Simulation summary

## monoclinic HfO2(010) between Pt(111) electrodes, O atom (bonded to 4 Hf at 2.09 to 2.69 Å; 2.5 Å from the defect's centre; 4.3 Å into the monoclinic HfO2(010) from the electrode's outer plane) at interstitial F (1.9 Å into the monoclinic HfO2(010) from the electrode's outer plane) in a stack
r2SCAN ΔSCF results
remark: atoms' shifts narrowly missed their lab check; one small model of the interface; the shift's zero is unsure by a few tenths of an eV
ΔBE(O 1s) vs. the defect-free m-HfO2(010) mean at 3–5.5 Å from the metal: -0.05 eV

## zinc blende GaN co-doped with 4.17% Li and 8.33% Ti on the cation sites, stress-free, one quasi-random Ga42Ti4Li2N48 cell
r2SCAN+rVV10 results
cell volume normalised by the number of cation sites: 22.80 Å³

## RhSi (P213), B20 structure, in shear on (001) along [110], other stresses relaxed
RPBE results
true (Cauchy) shear stress when sheared by 19.2%: 13.2 GPa
true (Cauchy) shear stress when sheared by 21%: 13.0 GPa
true (Cauchy) shear stress when sheared by 24.5%: 11.6 GPa

## Au (Fm-3m), substitutional Bi on the Au site at the 1/2⟨110⟩ 60° dislocation, Burgers vector 1/2⟨110⟩, line along ⟨110⟩, glide plane (111), one defect per 8.7 Å of line
DFT-PBEsol results
remark: the same calculation in r2SCAN missed its lab check in other metals
defect–dislocation binding energy, positive for attraction: 0.49 eV

## HfO2(-111) (monoclinic, clean surface), surface Hf atom (bonded to 6 O, and to N of the adsorbate; 0.8 Å below the adsorbate-free surface's top heavy atom) beside the adsorbed product of the step SiH(NMe2)3 → SiH(NMe2)2* + NMe2*, coverage 0.76 per nm²
r2SCAN ΔSCF on r2SCAN+rVV10 geometries results
remark: its lab check passed, but had no case like this; its calibration, in a metal, may not carry over; the product may have lower forms; less sure for a transition metal in a compound
Hf 4f7/2 binding energy (referenced to the vacuum level of the adsorbate-free surface, calibrated to one measured line): 21.34 eV

## film of Hf0.5Zr0.5O2 on SiO2-covered Si(001), interstitial H (charge +1; 4.9 Å into the amorphous Hf0.5Zr0.5O2 from the SiO2/Hf0.5Zr0.5O2 interface nearest the channel's upper face; nearest its centre are H at 0.0 Å, O at 1.0 Å and O at 1.8 Å) in a stack
PBEsol on HSE06 geometries results
remark: atoms' shifts narrowly missed their lab check; one small model of the interface
defect-induced initial-state O 1s CLS of a single atom at 1.0 Å from the centre of the defect: 1.26 eV
defect-induced initial-state O 1s CLS of a single atom at 1.8 Å from the centre of the defect: 0.25 eV
defect-induced initial-state O 1s CLS of a single atom at 2.3 Å from the centre of the defect: 0.17 eV
defect-induced initial-state Hf 4f CLS of a single atom at 2.4 Å from the centre of the defect: 0.15 eV
defect-induced initial-state O 1s CLS of a single atom at 2.6 Å from the centre of the defect: 0.09 eV
defect-induced initial-state Hf 4f CLS of a single atom at 2.6 Å from the centre of the defect: 0.13 eV

## Al5W (P6322), N_i–v_Al pair, vacancy on the 2b Al site, in a hole beside the vacant site
DFT (r2SCAN) results
remark: not checked against measurements; probably only metastable against splitting into two defects
formation energy relative to the most stable N site in the extreme Al-rich limit, where a native defect has zero formation energy: 2.28 eV
formation energy relative to the most stable N site in the extreme W-rich limit, where a native defect has zero formation energy: 1.75 eV
formation energy relative to the most stable N site, at the midpoint of the chemical potential range: 2.01 eV

## reaction of H3PO4 with Si(OH)2F–OSi(OH)3 (model compound for SiO2) that cleaves the Si–O linkage in aqueous solution, 6 further explicit waters, etchant at 1 mol/L, associative path
ωB97M-V/SMD//B3LYP-D4 results
remark: this method missed its lab check
electronic energy of the product complex relative to the isolated reactants: -60.8 kJ/mol

## α-cristobalite SiO2(101) with 2.4 OSiMe3 and 2.4 OH per nm², one impact of a neutral 25 eV Ar atom, incident along the normal, on a line that passes 1.79 Å from H 0.4 Å above the top and 1.19 Å from H 0.1 Å below the top, slab at 0 K, at the moment of the greatest force on the projectile
r2SCAN+rVV10 on r2SCAN geometries results
remark: not checked against measurements; one trajectory, not a mean
potential energy referenced to the undisturbed surface and a distant projectile: 13.65 eV

## vapor-phase conversion of SiH3I and AlH3 into SiH4 and AlH2I by exchange of ligands
ωB97X-D3(BJ) results
length of the newly formed Si–H bond in the first product: 1.48 Å
first-product Mayer bond order for the newly created Si–H bond: 0.96
Hirshfeld partial charge on the Si atom of the first product: 0.29 e
Al–I internuclear separation for the new bond in the second-listed product: 2.45 Å
Al-I Mayer BO (bond formed, product 2): 1.20
Hirshfeld charge on Al in the second product: 0.46 e

## InGaAs2, recoiling Ga atom, CuAu-ordered zinc blende structure, bonded to 4 As, 144-atom cell at 0 K, kicked along [0.32 -1 -0.62], 23° from pointing at a bonded neighbour, on a line that passes 1.0 Å from the As atom 2.3 Å ahead
r2SCAN molecular dynamics results
peak kinetic energy of any non-PKA atom (6.91 eV recoil): 3.2 eV
peak kinetic energy of any non-PKA atom (8.29 eV recoil): 3.9 eV
peak kinetic energy of any non-PKA atom (9.95 eV recoil): 4.6 eV
peak kinetic energy of any non-PKA atom (11.9 eV recoil): 5.6 eV
peak kinetic energy of any non-PKA atom (14.3 eV recoil): 6.6 eV
peak kinetic energy of any non-PKA atom (17.2 eV recoil): 7.9 eV

## interstitial fluorine impurity just beneath the (110) face of tungsten, the most weakly bound atom of an adsorbed layer of 10.5 F atoms/nm² (6 per cell), with the others left on the surface, most stable site 2.15 to 4.3 Å deep
BEEF-vdW on rescaled rev-vdW-DF2 geometries results
remark: the same calculation in rev-vdW-DF2 missed its lab check on pure metals
energy relative to the adsorbed state F*: 6.31 eV

## wurtzite InN (P63mc), P_N, neutral
HSE06 (partly with r2SCAN force constants) + T-matrix results
remark: not checked against measurements
lowest resonant phonon-scattering frequency, sharp or broad, from the scattering phase shifts: 2.4 THz

## SiH3CH3(ads) on TiSi2(111) (C54 phase, Si-terminated, precovered with CH3CH(CH3)O at 4.4 × 10¹⁴ cm⁻²), 1.36 nm² cell
r2SCAN+rVV10//rev-vdW-DF2 results
remark: the same calculation in rev-vdW-DF2 missed its lab check on clean surfaces; the surface itself rearranges; the layer rearranges into a lower form than its reference; an adsorbed state may be short-lived; the search may have missed a lower arrangement of the layer; it binds differently on the clean surface
change in adsorption energy relative to the clean surface (positive = weaker binding): 0.26 eV

## bare GaAs(110), reaction AsH3(g) → AsH2* + H* (dissociative adsorption; AsH2 goes to the Ga atom and H to the P atom) at two bonded surface atoms (bare Ga and bare P), 1.35 nm² cell
ωB97M-V//r2SCAN+rVV10 results
remark: not checked against measurements
precursor-state adsorption energy before reaction (negative = bound): -0.68 eV
energy of the product relative to the separated reactants: 0.32 eV
E(product, best site found) − E(separated reactants): -1.12 eV

## single Pd adatom on monolayer WSe2
r2SCAN+rVV10 results
shortest adatom–Se bond length at the global-minimum site: 2.42 Å
perpendicular height over the clean surface's highest atom, in the most favorable site: 1.35 Å
Bader charge in the most favourable adsorption site: 0.05 e
absolute Hirshfeld spin moment of the adatom at its most stable site: 0.00 Bohr magnetons

## formation of CoH(CH3)Cl2 from CoCl2 and CH4 by gas-phase oxidative addition
transition-state theory with Eckart tunneling on PBE0-D3(BJ)//ωB97X-D3(BJ) results
remark: the same calculation in ωB97M-V missed its lab check on rates; needs a change of spin, so may be far slower; may be far slower at low pressure
decadic logarithm of the limiting high-pressure rate coefficient k_∞ (cm³ molecule⁻¹ s⁻¹) for reaction on the doublet surface at 100 °C: -43.3
decadic logarithm of the limiting high-pressure rate coefficient k_∞ (cm³ molecule⁻¹ s⁻¹) for reaction on the doublet surface at 200 °C: -36.6
decadic logarithm of the limiting high-pressure rate coefficient k_∞ (cm³ molecule⁻¹ s⁻¹) for reaction on the doublet surface at 300 °C: -32.2
decadic logarithm of the limiting high-pressure rate coefficient k_∞ (cm³ molecule⁻¹ s⁻¹) for reaction on the doublet surface at 400 °C: -29.1

## zinc blende GaN with Be on 4.17% of the cation sites and Zr on 4.17% of the cation sites, stress-free, one quasi-random Ga44Be2Zr2N48 cell
HSE06 on r2SCAN+rVV10 geometries results
remark: this method missed its lab check
calculated E_g (counting any defect levels): 3.06 eV

## Ca/Sn co-doped rocksalt GaN with 12.5% Ca and 12.5% Sn on the cation sites, stress-free, one quasi-random Ga36Ca6Sn6N48 cell
DFT-PBEsol results
remark: the same calculation in HSE06 missed its lab check
calculated E_g (counting any defect levels): 1.00 eV

## the third transition state in the aqueous cleavage of the Ga-O bond of Ga(OH)2(H2O)-OSi(OH)3 (a cluster model of a silicate of Ga) by HF, 3 further explicit waters, etchant at 1 mol/L, a path on which the metal first binds the new group; at this point: Ga-O breaks
B3LYP-D4/C-PCM results
r(Ga–O_leaving): 2.561 Å
modulus of the imaginary frequency ω_i: 67 cm⁻¹

## beta-Si3N4, Ir_i, charge -2, spin 1/2, about C3h symmetry, nucleus: Si with 4 N at 1.72 to 1.74 Å, 6.05 Å from the atom with the most spin, mean of 6 alike
hybrid DFT (HSE06) results
remark: this charge is never the stable one; the isotropic part lacks core polarization
smallest-magnitude principal value of the ²⁹Si hyperfine tensor: -1.09 MHz
²⁹Si principal hyperfine coupling constant (intermediate in magnitude): -1.10 MHz
silicon-29 hyperfine interaction along the principal axis of strongest coupling: -1.26 MHz

## gaseous ZnMe(Me-amd), name: (N,N'-dimethylacetamidinato)(methyl)zinc
G0W0@ωB97X-D3(BJ)//ωB97X-D3(BJ) results
remark: not checked against measurements
binding energy of the occupied level numbered 2 from the HOMO, degenerate sets counted once: 9.3 eV
binding energy of the occupied level numbered 3 from the HOMO, degenerate sets counted once: 10.1 eV
binding energy of the occupied level numbered 4 from the HOMO, degenerate sets counted once: 11.4 eV
binding energy of the occupied level numbered 5 from the HOMO, degenerate sets counted once: 13.0 eV
binding energy of the occupied level numbered 6 from the HOMO, degenerate sets counted once: 13.5 eV
binding energy of the occupied level numbered 7 from the HOMO, degenerate sets counted once: 14.0 eV

## CH3I(ads) → CH3(ads) + I(ads) on HfSi(210) (Si termination, b < c < a setting)
rev-vdW-DF2 results
remark: not checked against measurements
ΔE of reaction with adsorbates at infinite separation: -0.99 eV

## monoclinic ZrO2, C_O–Sc_Zr pair, charge +1, spin 1, on the O site with 3 Zr at a mean 2.09 Å, about C1 symmetry, nucleus: O with 1 Sc at 2.19 Å and 3 Zr at 2.19 to 2.24 Å, 2.68 Å from the atom with the most spin
hybrid DFT (HSE06) results
l = 1 component of the spin population in the atom's PAW sphere: 0.024 electrons

## fluorinated anatase TiO2(101), with 10.3 F per nm², ligand transfer F* + AlCl(CH3)2 → CH3* + AlFCl(CH3), which hands CH3 to a top Ti atom (originally bonded to 4 O and 2 F), 1.16 nm² cell
r2SCAN+rVV10 results
remark: not checked against measurements; its electronic state is in doubt; the path was followed in a higher electronic state
adsorption energy of the unreacted molecule (negative = exothermic): -0.81 eV

## clean palladium (111) surface, ordered monolayer of the amine C10H6F17N (R-NH2 → RNH2*, R = 1H,1H,2H,2H-perfluorodecyl), 2.54 molecules per nm², 1 per cell
optB88-vdW on rev-vdW-DF2 geometries results
remark: this kind of calculation missed its lab check; r2SCAN+rVV10's magnetism here may be an artefact; such changes were mostly too negative; noisy by about 0.05 eV
WF shift vs. uncoated substrate: -1.30 eV

## product complex for the gas-phase abstraction reaction Ga(C2H5)3 + NH2 → Ga(CH3CH)(C2H5)2 + NH3, doublet
ωB97X-D3(BJ) results
r(C–H) of the scissile bond: 3.24 Å
MBO of the C–H bond that breaks in the reaction: 0.00
nitrogen–hydrogen distance for the bond that the reaction forms: 1.01 Å
Mayer bond order of the N–H bond formed in the reaction: 0.97

## 2H-WS2, N_S–Ta_W pair, 2H polytype, at the measured lattice, charge -1, Cs symmetry, local vibrational mode: the 3rd highest of 4
RPBE results
vibrational frequency in the harmonic approximation: 558 cm⁻¹

## the reaction N2H4* → 2 NH2* on Mo(110) precovered with 3.6 PF3 per nm², 1.12 nm² cell
r2SCAN+rVV10//rev-vdW-DF2 results
remark: not checked against measurements
ΔE of reaction with adsorbates at infinite separation: -2.26 eV

## TaN(11-20) surface (P-6m2), WC-type structure, 16.1 Å slab, with a stepped cut in a cell of 2.88 × 10.17 Å, on one of the slab's two faces, for the Ta atom 0.54 Å below the outermost atom
DFT (r2SCAN) results
remark: r2SCAN probably overstates the clean faces' magnetism
Bader effective charge Q: 1.60 e
shortest Ta-N interatomic distance: 2.037 Å
local magnetic moment: 0.39 Bohr magnetons

## Ca/Ti co-substituted GaN in the layered hexagonal phase, kept flat, with cation-site fractions of 16.7% and 16.7%, respectively, clamped to the wurtzite phase's (0001) plane at 0% biaxial strain, one quasi-random Ga32Ca8Ti8N48 cell
r2SCAN+rVV10 results
remark: the same calculation in HSE06 missed its lab check
calculated E_g (counting any defect levels): 1.46 eV

## Mn in place of Cu at a Σ5 symmetric tilt grain boundary in FCC Cu (boundary plane (310), tilt axis [001]), one Mn atom per 0.20 nm² of boundary, pulled along its normal at 0 K with the lateral lattice held, 40-site bicrystal 3.6 Å across at its narrowest with boundaries 12 Å apart
DFT (r2SCAN) results
remark: not checked against measurements; too small to tell from the scatter between runs
relative change in theoretical tensile strength from the clean GB: 8.7 %